DFT results

C12H12HgN6O8 (P-1) by r2SCAN+rVV10 => volume per atom 9.9 Å3/atom
Y2Co(SO4)2(TeO3)2 (P-1) by r2SCAN+U => shear modulus 29.4 GPa, Young modulus 73.5 GPa, ν 0.25, mass per unit volume 4.52 g cm⁻³, B 42.9 GPa, universal anisotropy 1.8
Cs₃Sc₂ZrTe₆ (C2/m) by r2SCAN+rVV10 => modulus of the Zr atomic spin moment with SO coupling 0.33 Bohr magnetons, spin contribution to the total magnetic moment with SOC 0.84 μB per formula unit
U₄PSe₃ (P2/m) by r2SCAN => volume per atom 24.6 Å3/atom